Simulation summary

compound	case	method	remark	net Bader charge of the iridium atom in the ground state [e]	Ir Bader charge (core-hole state, incl. hole charge) [e]
Ir(111), with a quarter layer of O in fcc hollows (2×2)	surface Ir atom (bonded to 9 Ir, and to C of the adsorbate; 1.1 Å below the adsorbate-free surface's top heavy atom) beside reacted CF (split into CO (with O from the slab, on Ir) and F (on Ir)), coverage 0.98 per nm²	r2SCAN on r2SCAN+rVV10 geometries	other products may be lower	0.10	-0.06